## CaLa2Bi9 (P4/mmm), neutral bismuth-site vacancy (site 1 of 4), 24 atoms per supercell
r²SCAN+rVV10 results
density of states within about 0.4 eV of the Fermi level: 0.570 states/eV per atom

## Rh3In4 (R-3m), neutral In vacancy (7-fold site), 28-atom cell
DFT-PBEsol results
density of states within about 0.4 eV of the Fermi level: 0.531 states/eV per atom